DFT results

HSE06 on r²SCAN geometries gives an O atom (neighbours Ga at 1.86 Å (which has 4 O), Zn at 2.02 Å (4 O), In at 2.19 Å (5 O), In at 2.26 Å (6 O); 2.57 Å from the defect) at an O vacancy (charge 0; the missing O was bonded to 2 In, 1 Ga and 1 Zn; nearest metals In at 2.1 Å, Zn at 2.2 Å, In at 2.3 Å, Ga at 2.4 Å and Zn at 3.3 Å) in InGaZnO4 (amorphous) (remark: such values missed their lab check; a learned potential made the glass) a C_Q (e²qQ/h) of ¹⁷O of 3.30 MHz and an EFG asymmetry parameter η of 0.41.